Calculated properties

crystal & space group & functional & remark & result & observed \\
\hline
V4SiAs4 & P21/m & r²SCAN+rVV10 & - & site magnetic moment (max.) 1.53 μ_B; μ_0M_s 0.00 T; absolute spin polarisation at the Fermi level 0.00 %; energy by which FM order is favored over the best competing order -74 meV per magnetic atom & - \\
Bi₂CrSbS₆ & No. 11 & r2SCAN & the magnetic order is undecided & site magnetic moment (max.) 2.79 μ_B; μ_0M_s 0.14 T; energy by which FM order is favored over the best competing order 0.0 meV per magnetic atom & - \\
Nd2CuTiO6 & P-1 & r2SCAN & 4f moments left out & site magnetic moment (max.) 0.66 μ_B; μ_0M_s 0.00 T; energy by which FM order is favored over the best competing order -8.7 meV per magnetic atom & - \\
CaFe₈In₄V₂O₂₄ & No. 5 & r²SCAN+U & - & site magnetic moment (max.) 3.93 μ_B; μ_0M_s 0.00 T; energy by which FM order is favored over the best competing order -188 meV per magnetic atom & - \\
MnVSe₃F & No. 8 & r²SCAN+rVV10 & - & site magnetic moment (max.) 3.44 μ_B; μ_0M_s 0.51 T; absolute spin polarisation at the Fermi level 99 %; energy by which FM order is favored over the best competing order 10 meV per magnetic atom & - \\
Co₂Ni₄B & No. 139 & r2SCAN & the magnetic order is undecided & site magnetic moment (max.) 1.97 μ_B; μ_0M_s 0.86 T; absolute spin polarisation at the Fermi level 59 %; energy by which FM order is favored over the best competing order 0.0 meV per magnetic atom & - \\
La₂Co₂S₅ & No. 62 & r²SCAN+rVV10 & - & site magnetic moment (max.) 2.44 μ_B; μ_0M_s 0.00 T; energy by which FM order is favored over the best competing order -80 meV per magnetic atom & - \\
Fe₂PdAg & No. 123 & r2SCAN & the magnetic order is undecided & site magnetic moment (max.) 3.18 μ_B; μ_0M_s 1.27 T; absolute spin polarisation at the Fermi level 53 %; energy by which FM order is favored over the best competing order 4 meV per magnetic atom & - \\
NbCoPd₄ & No. 129 & r2SCAN & the magnetic order is undecided & site magnetic moment (max.) 2.15 μ_B; μ_0M_s 0.00 T; absolute spin polarisation at the Fermi level 0.00 %; energy by which FM order is favored over the best competing order -1 meV per magnetic atom & - \\
Sm4EuNi3C & P21/m & r2SCAN & 4f moments left out; the magnetic order is undecided & site magnetic moment (max.) 6.76 μ_B; μ_0M_s 0.00 T; absolute spin polarisation at the Fermi level 0.00 %; energy by which FM order is favored over the best competing order -1 meV per magnetic atom & - \\
MnO & No. 187 & r²SCAN+U & - & site magnetic moment (max.) 3.82 μ_B; μ_0M_s 0.00 T; energy by which FM order is favored over the best competing order -130 meV per magnetic atom & MnO (rock-salt, Fm-3m): ordered moment = 4.7 μB (for Mn) \\
InAl₂TiO₆ & No. 33 & r²SCAN+U & the magnetic order is undecided & site magnetic moment (max.) 0.65 μ_B; μ_0M_s 0.11 T; energy by which FM order is favored over the best competing order 0.0 meV per magnetic atom & - \\